Simulation summary

According to r²SCAN+rVV10, SiH$_2$I$_2$ on hydroxylated bixbyite Y$_2$O$_3$(111) with 3.1 bridging OH per nm² (coverage 0.52 per nm², reacted: split into SiH2 (on O) and 2 × I (on Y), 2 I-Si bonds opened) (remark: not checked against measurements; other products may be lower) has an adsorption energy of the reacted state relative to the gas-phase molecule (negative if exothermic) of -5.05 eV.

At the ωB97X-D3(BJ) level, gaseous WOF4(AsH3) (name: (arsine)tetrafluorooxotungsten) shows a distance between W and O of 1.672 angstrom, a distance from the tungsten centre to a ligand fluorine atom of 1.864 angstrom, a distance between W and As of 2.926 angstrom, a min ∠As-W-F of 78 deg, a max. bond angle As-W-F of 79 deg and a ∠As–W–O of 179 deg.

According to ωB97X-D3(BJ), gaseous GeMe2I⁻ (singlet, anion of: iododimethylgermanium) has a Hirshfeld charge q(Ge) of -0.07 e, a Hirshfeld partial charge on each Me ligand of -0.26 e and a Hirshfeld charge q(I) of -0.42 e.

According to DFT (PBEsol), S substituting for Cu at the coincidence interface of Al-terminated θ-CuAl2(001) with O-terminated α-quartz SiO2(0001) (1.08 nm² of interface per solute atom, surface cell ratio 3:5, relative rotation 15°, residual SiO$_2$ strain 3.5% / -0.4%) (remark: the same calculation in r2SCAN missed its lab check; an idealized interface, with no sites tried inside the SiO2; the partner has distorted; the conductor would break within itself first; the fracture surfaces are metastable; the bare oxygen-rich face may have a lower form) has a Rice-Wang embrittlement energy per solute atom, signed negative for embrittlers and positive for cohesion enhancers, solute ending up on the CuAl$_2$ fracture surface of 0.09 eV.

At the PBEsol on r²SCAN geometries level, one impact of a neutral 5 eV F atom on p(2×2) asymmetric-dimer model of clean Si(100) (incident along the normal, on a line that passes 1.79 Å from Si at the top and 0.84 Å from Si 1.4 Å below the top, slab at 0 K, at the moment of the greatest force on the projectile) (remark: not checked against measurements; one trajectory, not a mean) shows an E$_{pot}$ relative to the resting slab plus the isolated projectile of -1.44 eV.

According to HSE06-D3(BJ)//r²SCAN+rVV10, the reaction Hf* + 4 F* + 4 HBr(g) → Hf vacancy + HfBr4(g) + 4 HF(g) at a top Hf atom (originally bonded to already come out onto the surface, 6.3 Å from its site, and has 6 F) on fluorinated ($\bar{1}$11) surface of monoclinic HfO$_2$ with 18.3 F atoms per nm² (restructured surface, 1.31 nm² supercell) (remark: r2SCAN+rVV10 missed its lab check on which materials etch; the surface has many rebuilt forms, and lower ones may exist; the surface is metastable, as it has a lower form) has an overall ΔE per removed atom of 3.05 eV.

At the harmonic transition-state theory on r²SCAN+rVV10//rev-vdW-DF2 level, the dissociation of COH* into OH* and C* on Ni-terminated δ-Ni$_2$Si(100) (lattice parameters b < a < c) (remark: the same calculation in rev-vdW-DF2 missed its lab check on barriers) shows a log₁₀ of the forward rate constant k$_f$ (s⁻¹) at 200 °C of 1.8, a log₁₀ of the forward rate constant k$_f$ (s⁻¹) at 300 °C of 3.7, a log₁₀ of the forward rate constant k$_f$ (s⁻¹) at 400 °C of 5.1 and a lg(k$_{rev}$/s⁻¹) at 300 °C, site-normalised, unit coverages of -1.1.

At the binary-encounter-Bethe (BEB) theory on Hartree-Fock orbitals with an ωB97M-V threshold level, gaseous Hf(NMe2)2(NEtMe) (name: bis(dimethylamido)(ethylmethylamido)hafnium) (remark: not checked against measurements; Hartree-Fock's electronic state may differ from DFT's) shows a 50 eV total electron ionisation (EI) cross-section of 28.9 Å², a 70 eV total electron ionisation (EI) cross-section of 30.6 Å², a 100 eV total electron ionisation (EI) cross-section of 29.7 Å², a 200 eV total electron ionisation (EI) cross-section of 23.6 Å², a 500 eV total electron ionisation (EI) cross-section of 13.8 Å² and a 1000 eV total electron ionisation (EI) cross-section of 8.37 Å².

At the LAK on r²SCAN geometries level, an In atom (bonded to 4 O; to 5 O without the defect; 2.33 Å from the defect) at an O vacancy holding one H (charge +1; as H on metal; the missing O was bonded to 1 In, 1 Ga and 2 Zn; nearest metals Ga at 1.9 Å, Zn at 2.0 Å, In at 2.3 Å, Zn at 2.6 Å and Ga at 3.5 Å) in amorphous InGaZnO4 of low density (5.53 g/cm³) (remark: such values missed their lab check, which had only other elements; a learned potential made the glass) shows a nuclear quadrupole interaction constant C_Q(¹¹⁵In) of -185 MHz.

According to detailed balance with unit sticking on rev-vdW-DF2, WOBr2 adsorbed on W(110) (remark: this method missed its lab check on binding energies; some starts fell apart, so it may be short-lived) has a log10 of the desorption rate constant in s⁻¹ at 200 °C of -37.4, a log10 of the desorption rate constant in s⁻¹ at 300 °C of -27.6 and a log10 of the desorption rate constant in s⁻¹ at 400 °C of -20.8.

At the CCSD(T)//ωB97X-D3(BJ) level, the gas-phase dissociative ionization e⁻ + SiHMeCl → SiHCl + CH3⁺ + 2 e⁻ (remark: not checked against measurements) shows a 0 K thermochemical threshold energy of 12.22 eV.

According to transition-state theory on optB88-vdW//r²SCAN+rVV10, the reaction CoCp2 → Co(C5H5)* + C5H5* (CoCp2 = bis(cyclopentadienyl)cobalt) at a full inhibitor layer of aniline (bound by aniline → C6H6N* + ½ H2; 2.0 per nm²) on bare Co(0001) surface (A = 1.47 nm², P = 10 Pa) (remark: not checked against measurements; a surface atom is drawn up, over an unknown barrier; an upper limit; from a constrained structure, not a true saddle; its electronic state is in doubt; the final products' energy is unknown; the true top may be higher; with estimated vibrations) has a base-10 logarithm of the per-site net rate in s⁻¹ at 150 °C, assuming no competing reactions of -22.5, a base-10 logarithm of the per-site net rate in s⁻¹ at 250 °C, assuming no competing reactions of -18.1 and a base-10 logarithm of the per-site net rate in s⁻¹ at 350 °C, assuming no competing reactions of -15.4.

According to ωB97M-V//ωB97X-D3(BJ), the gas-phase dissociative ionization e⁻ + InCl2(AsH3) → InCl(AsH3)⁺ + Cl + 2 e⁻ (remark: not checked against measurements) has a 0 K thermochemical threshold energy of 10.44 eV.

At the RPBE//rev-vdW-DF2 level, cyclo[C(CH$_2$CH$_2$)CHCHCHCHCH]* + O* → cyclo[C(CHCH$_2$)CHCHCHCHCH]* + OH* on Ru(10$\bar{1}$5) (remark: a lower path, on which other bonds change too, may exist) shows a barrier height from the separately adsorbed reactants of 2.13 eV.

At the r²SCAN+rVV10 level, Ti-substituted Pca2₁ HfO$_2$, 6.25% of cation sites (polar-phase (111) in-plane lattice, ε$_∥$ = -3%, this phase in its lowest-energy epitaxial orientation, single quasirandom Hf$_{30}$Ti$_2$O$_{64}$ supercell) (remark: not checked against measurements) shows a shortest pseudocubic lattice parameter of 4.954 angstrom, a median of the three pseudocubic lattice parameters of 4.969 angstrom and a longest cell edge in the pseudocubic setting of 5.151 angstrom.

According to HSE06 hybrid DFT, substitutional silver on the silicon site (Ag$_{\mathrm{Si}}$) in β-Si$_3$N$_4$ has a highest stable charge state of 1 e and a lowest thermodynamically stable charge state of -3 e.